Calculated properties

Crystal, System, Theory, "Binding energy of occupied level 1 counted down from the HOMO, degenerate levels counted once [eV]", "Binding energy of occupied level 2 counted down from the HOMO, degenerate levels counted once [eV]", "Binding energy of occupied level 3 counted down from the HOMO, degenerate levels counted once [eV]", "Binding energy of occupied level 4 counted down from the HOMO, degenerate levels counted once [eV]", "Binding energy of occupied level 5 counted down from the HOMO, degenerate levels counted once [eV]", "Binding energy of occupied level 6 counted down from the HOMO, degenerate levels counted once [eV]"
gaseous PhPO3H2, name: phenylphosphonic acid, G0W0@ωB97X-D3(BJ)//ωB97X-D3(BJ), 9.6, 9.7, 11.1, 12.1, 12.6, 13.1